We ran r²SCAN on ordered Sc2Ga2.5Al0.5 [P4/m] and found that its mean net atomic charge of Sc from Bader analysis is 1.47 e, its mean net atomic charge of Ga from Bader analysis is -1.30 e and its mean net atomic charge of Al from Bader analysis is 0.59 e.